tetragonal MgZr3 intermetallic [I4/mmm], -1.5% equibiaxial strain in (001) by r²SCAN+D3(BJ) => mean Fermi velocity ⟨vF⟩ 2.648 10⁵ m/s, strain energy 5.064 meV atom⁻¹, average in-plane stress (tensile positive) -2.439 GPa
tetragonal Hf2MnRh intermetallic [P4/mmm] by r²SCAN-L (remark: doubtful) => mean Fermi velocity ⟨vF⟩ 3.009 10⁵ m/s
tetragonal ordered ZrW0.5Mo0.5 [P4mm] by r²SCAN+SOC (remark: doubtful) => mean Fermi velocity ⟨vF⟩ 3.576 10⁵ m/s
tetragonal Ir2CdAl intermetallic [P4/mmm], lattice parameters set to Ir2ZnAl values by WC (remark: doubtful) => mean Fermi velocity ⟨vF⟩ 7.900 10⁵ m/s
orthorhombic W2RuAl intermetallic [Cmmm] by r2SCAN (remark: doubtful) => mean Fermi velocity ⟨vF⟩ 3.900 10⁵ m/s
orthorhombic LiCu3 intermetallic [Pmm2], lattice parameters set to PdCu3 values by r2SCAN (remark: doubtful) => mean Fermi velocity ⟨vF⟩ 8.750 10⁵ m/s
tetragonal Al [I4/mmm] by PBEsol (remark: doubtful) => mean Fermi velocity ⟨vF⟩ 14.79 10⁵ m/s
WNi [Cmcm] by HSE06 (remark: doubtful) => mean Fermi velocity ⟨vF⟩ 4.708 10⁵ m/s
Sc2AuIn [P4/mmm], at 1 GPa by revTPSS (remark: doubtful) => mean Fermi velocity ⟨vF⟩ 3.258 10⁵ m/s
MgSc2In [Pmmm] by WC (remark: doubtful) => mean Fermi velocity ⟨vF⟩ 2.332 10⁵ m/s
HfTiMoAu [P4mm] by HSE06 => mean Fermi velocity ⟨vF⟩ 4.415 10⁵ m/s
Sc2MgZn [P4/mmm] by WC (remark: doubtful) => mean Fermi velocity ⟨vF⟩ 1.969 10⁵ m/s
L12 Ni3Pd [Pm-3m] by WC (remark: doubtful) => mean Fermi velocity ⟨vF⟩ 2.356 10⁵ m/s
orthorhombic TaPd2 intermetallic [Immm], +3.6% equibiaxial strain in (001) by LDA => mean Fermi velocity ⟨vF⟩ 5.063 10⁵ m/s, strain energy 48.06 meV atom⁻¹, average in-plane stress (tensile positive) 13.74 GPa
hexagonal LaSbAs [P-6m2] by AM05 (remark: doubtful) => mean Fermi velocity ⟨vF⟩ 6.781 10⁵ m/s
Ni2CuGa [P4/mmm], +6.75% shear strain between [110] and [001] by HSEsol (remark: doubtful) => mean Fermi velocity ⟨vF⟩ 5.818 10⁵ m/s
ZrInZn2 [P4/mmm] by LAK (remark: doubtful) => mean Fermi velocity ⟨vF⟩ 6.483 10⁵ m/s
WMo [Fd-3m] by GAM (remark: doubtful) => mean Fermi velocity ⟨vF⟩ 5.041 10⁵ m/s
La2IrNi [R3m] by LDA (remark: doubtful) => mean Fermi velocity ⟨vF⟩ 2.375 10⁵ m/s
tetragonal MgScIrPt intermetallic [P4mm] by PBEsol (remark: doubtful) => mean Fermi velocity ⟨vF⟩ 4.103 10⁵ m/s
Y2InGa [Amm2] by optB88-vdW (remark: doubtful) => mean Fermi velocity ⟨vF⟩ 2.783 10⁵ m/s
tetragonal ScNb2Al intermetallic [P4/mmm] by HSE06 (remark: doubtful) => mean Fermi velocity ⟨vF⟩ 3.184 10⁵ m/s
orthorhombic MoAu intermetallic [Pmmn], lattice parameters set to TaAu values by r2SCAN (remark: doubtful) => mean Fermi velocity ⟨vF⟩ 3.722 10⁵ m/s
orthorhombic PdNiAuIn intermetallic [Pmmm] by OFR2 (remark: doubtful) => mean Fermi velocity ⟨vF⟩ 3.961 10⁵ m/s
tetragonal AuZn2Ga intermetallic [P4/mmm] by r2SCAN (remark: doubtful) => mean Fermi velocity ⟨vF⟩ 9.962 10⁵ m/s
tetragonal Cu2NiPt intermetallic [P4/mmm] by LDA (VWN) => mean Fermi velocity ⟨vF⟩ 2.373 10⁵ m/s
La2Au [Fm-3m] by OFR2 (remark: doubtful) => mean Fermi velocity ⟨vF⟩ 2.883 10⁵ m/s
orthorhombic Ag3Al intermetallic [Cmmm], lattice parameters set to Zn3Al values by vdW-DF-cx (remark: doubtful) => mean Fermi velocity ⟨vF⟩ 9.822 10⁵ m/s
cubic SrAg2In intermetallic [F-43m] by LDA (remark: doubtful) => mean Fermi velocity ⟨vF⟩ 6.080 10⁵ m/s
trigonal Tl2Se (thallium selenide) [P-3m1], lattice parameters set to In2Se values by PBEsol+SOC (remark: doubtful) => mean Fermi velocity ⟨vF⟩ 7.942 10⁵ m/s
ZrS [P4/nmm], +1.6% biaxial strain in the (110) plane, other dimensions held by HSE12s (remark: doubtful) => mean Fermi velocity ⟨vF⟩ 4.879 10⁵ m/s
cubic SrZn2In intermetallic [F-43m], lattice parameters set to SrMg2In values by HISS (remark: doubtful) => mean Fermi velocity ⟨vF⟩ 8.998 10⁵ m/s